Simulation summary

amorphous Al2O3 with a surface F density of 7.2 nm⁻², reaction F* + RuO4 → RuO4F* (bound by one of its O in the place of that F), 1.11 nm² supercell, gas pressure 10 Pa / transition-state theory on r2SCAN+rVV10 (remark: this method missed its lab check on sticking probabilities; one patch of a glass that a learned potential made; the product can fall back, so it assumes a further step that takes 1 s; the slab has a lower form) / log10(net TOF / s⁻¹) at 150 °C, without competing reactions -11.0 / log10(net TOF / s⁻¹) at 250 °C, without competing reactions -11.4 / log10(net TOF / s⁻¹) at 350 °C, without competing reactions -11.6 / log10(net TOF / s⁻¹) at 450 °C, without competing reactions -11.8
bare Ru(0001), reaction Ru(tmm)(CO)3 → Ru(tmm)(CO)2* + CO* (Ru(tmm)(CO)3 = tricarbonyl(trimethylenemethane)ruthenium) at a full inhibitor layer of thiophene (bound by thiophene → C4H4S*; 2.5 per nm²), less one molecule per cell,, 1.57 nm² cell, gas at 10 Pa / transition-state theory on optB88-vdW//r2SCAN+rVV10 (remark: not checked against measurements; from a constrained structure, not a true saddle; the inhibitors move aside, over an unknown barrier; the top may be a constrained point on the way into the layer; with estimated vibrations) / log10(net TOF / s⁻¹) at 150 °C, without competing reactions 2.2 / log10(net TOF / s⁻¹) at 250 °C, without competing reactions 1.6 / log10(net TOF / s⁻¹) at 350 °C, without competing reactions 0.9
amorphous SiO2 with 4.1 OH per nm², reaction O-H* + MoCl5 → O-MoCl4* + HCl at a full inhibitor layer of (dimethylamino)trimethylsilane (bound by SiMe3(NMe2) + H* → SiC3H9* + C2H7N; 2.8 per nm²), 1.45 nm² cell, gas at 10 Pa / transition-state theory on optB88-vdW//r2SCAN+rVV10 (remark: not checked against measurements; an unconfirmed saddle; one patch of a glass that a learned potential made; the separated products may be too high; the slab has a lower form; with estimated vibrations) / log10(net TOF / s⁻¹) at 250 °C, without competing reactions -16.3 / log10(net TOF / s⁻¹) at 400 °C, without competing reactions -12.8 / log10(net TOF / s⁻¹) at 550 °C, without competing reactions -10.5
amorphous WO3 with 4.1 OH per nm² (a model of tungsten's native oxide), reaction Ru(cymene)(chd) → Ru(cymene)* + chd (Ru(cymene)(chd) = (1,3-cyclohexadiene)(p-cymene)ruthenium), 1.46 nm² cell, gas at 10 Pa / transition-state theory on optB88-vdW//r2SCAN+rVV10 (remark: r2SCAN+rVV10 missed its lab check on sticking probabilities; a lower path may exist; an electron probably moves on adsorption; an upper limit; from a constrained structure, not a true saddle; one patch of a glass that a learned potential made; the adsorbed molecule is an ion; with estimated vibrations) / log10(net TOF / s⁻¹) at 150 °C, without competing reactions -7.2 / log10(net TOF / s⁻¹) at 250 °C, without competing reactions -4.8 / log10(net TOF / s⁻¹) at 350 °C, without competing reactions -4.2 / log10(net TOF / s⁻¹) at 450 °C, without competing reactions -3.7
bare amorphous HfO2, reaction [C6H5N]H* + MoCl5 → [C6H5N]MoCl4* + HCl at a full inhibitor layer of aniline (bound by aniline → C6H6N* + H*; 1.7 per nm²), less one molecule per cell,, 1.19 nm² cell, gas at 10 Pa / transition-state theory on rev-vdW-DF2//r2SCAN+rVV10 (remark: not checked against measurements; an upper limit; one patch of a glass that a learned potential made; other bonds change too; the reference layer relaxed to a lower form; with estimated vibrations) / log10(net TOF / s⁻¹) at 250 °C, without competing reactions 4.1 / log10(net TOF / s⁻¹) at 400 °C, without competing reactions 4.1 / log10(net TOF / s⁻¹) at 550 °C, without competing reactions 4.0
bare Cu(111), reaction [C2HN3]H* + RuO4 → [C2HN3]ORuO2(OH)* at a full inhibitor layer of 1,2,4-triazole (bound by triazole → C2H2N3* + ½ H2; 5.4 per nm²), 1.48 nm² cell, gas at 10 Pa / transition-state theory on rev-vdW-DF2//r2SCAN+rVV10 (remark: not checked against measurements; from a constrained structure, not a true saddle; with estimated vibrations) / log10(net TOF / s⁻¹) at 150 °C, without competing reactions -10.8 / log10(net TOF / s⁻¹) at 250 °C, without competing reactions -8.6 / log10(net TOF / s⁻¹) at 350 °C, without competing reactions -7.1
a-TiO2 with an OH site density of 4.1 sites/nm², reaction [C4H9S]* + TiCl4 → Cl* + [C4H9S]TiCl3 at a full inhibitor layer of butanethiol (bound by BuSH + OH* → C4H9S* + H2O; 2.7 per nm²), 1.46 nm² supercell, gas pressure 10 Pa / transition-state theory on optB88-vdW//r2SCAN+rVV10 (remark: not checked against measurements; in the adsorbed product the ligand only bridges to the surface; no saddle was found; one patch of a glass that a learned potential made; the products lie above the transition state; with estimated vibrations) / log10(net TOF / s⁻¹) at 150 °C, without competing reactions -3.6 / log10(net TOF / s⁻¹) at 250 °C, without competing reactions 0.6 / log10(net TOF / s⁻¹) at 350 °C, without competing reactions 2.8
Mo(110) (clean surface), reaction [C4H9O3P]H* + Mo(NtBu)2(NMe2)2 → [C4H9O3P]Mo(NtBu)2(NMe2)* + HNMe2 (Mo(NtBu)2(NMe2)2 = bis(tert-butylimido)bis(dimethylamido)molybdenum) at a full inhibitor layer of butylphosphonic acid (bound by BuPO3H2 → PC4H10O3* + ½ H2; 5.9 per nm²), 1.54 nm² supercell, gas pressure 10 Pa / transition-state theory on r2SCAN+rVV10 (remark: not checked against measurements; from a constrained structure, not a true saddle; the final products' energy is unknown; with estimated vibrations) / log10(net TOF / s⁻¹) at 150 °C, without competing reactions -73.9 / log10(net TOF / s⁻¹) at 250 °C, without competing reactions -61.0 / log10(net TOF / s⁻¹) at 350 °C, without competing reactions -52.2
bare Pt(111), reaction Ru(tmm)(CO)3 → Ru(tmm)(CO)2* + CO* (Ru(tmm)(CO)3 = tricarbonyl(trimethylenemethane)ruthenium) at a full inhibitor layer of acetylacetone (enol) (bound by Hacac → C5H7O2* + ½ H2; 2.4 per nm²), 1.67 nm² cell, gas at 10 Pa / transition-state theory on rev-vdW-DF2//r2SCAN+rVV10 (remark: not checked against measurements; a higher saddle may lie on the way; from a constrained structure, not a true saddle; with estimated vibrations) / log10(net TOF / s⁻¹) at 150 °C, without competing reactions -29.3 / log10(net TOF / s⁻¹) at 250 °C, without competing reactions -24.1 / log10(net TOF / s⁻¹) at 350 °C, without competing reactions -20.5
W(110) (clean surface), reaction Hf(MeCp)2Me(OMe) → C14H19HfO* + H* (by C-H scission; Hf(MeCp)2Me(OMe) = methoxo(methyl)bis(methylcyclopentadienyl)hafnium) at a full inhibitor layer of ethanol (bound by EtOH → C2H5O* + ½ H2; 6.7 per nm²), less one molecule per cell,, 1.48 nm² supercell, gas pressure 10 Pa / transition-state theory on rev-vdW-DF2//r2SCAN+rVV10 (remark: not checked against measurements; a product has no bond to the surface, and might desorb; assumes that the H is carried off; the reference layer relaxed to a lower form; with estimated vibrations) / log10(net TOF / s⁻¹) at 150 °C, without competing reactions -22.0 / log10(net TOF / s⁻¹) at 250 °C, without competing reactions -18.6 / log10(net TOF / s⁻¹) at 350 °C, without competing reactions -16.3
amorphous Si3N4 with surface densities of 4.3 NH2 and 4.3 NH per nm², reaction [C3H4F3S]* + MoCl5 → Cl* + [C3H4F3S]MoCl4 at a full inhibitor layer of CF3C2H4SH (bound by CF3C2H4SH + NH2* → C3H4SF3* + NH3; 3.4 per nm²), 1.16 nm² supercell, gas pressure 10 Pa / transition-state theory on HSE06-D3(BJ)//r2SCAN+rVV10 (remark: not checked against measurements; an unconfirmed saddle; its edge-sharing tetrahedra may be unusually reactive; one patch of a glass that a learned potential made; the separated products may be too high; the slab has a lower form; with estimated vibrations) / log10(net TOF / s⁻¹) at 250 °C, without competing reactions -9.9 / log10(net TOF / s⁻¹) at 400 °C, without competing reactions -8.2 / log10(net TOF / s⁻¹) at 550 °C, without competing reactions -7.0
disordered RuO2/Ru(0001) with 3.8 OH nm⁻², a stand-in for ruthenium's native oxide, reaction O-H* + Hf(NMe2)4 → O-Hf(NMe2)3* + HNMe2 (Hf(NMe2)4 = tetrakis(dimethylamido)hafnium) at a full inhibitor layer of (dimethylamino)trimethylsilane (bound by SiMe3(NMe2) + H* → SiC3H9* + C2H7N; 2.5 per nm²), 1.57 nm² supercell, gas pressure 10 Pa / transition-state theory on optB88-vdW//r2SCAN+rVV10 (remark: not checked against measurements; a surface atom is drawn up, over an unknown barrier; from a constrained structure, not a true saddle; its electronic state is in doubt; one patch of a glass that a learned potential made; the separated products may be too high; the top may be a constrained point on the way into the layer; with estimated vibrations) / log10(net TOF / s⁻¹) at 150 °C, without competing reactions -8.5 / log10(net TOF / s⁻¹) at 250 °C, without competing reactions -7.9 / log10(net TOF / s⁻¹) at 350 °C, without competing reactions -7.5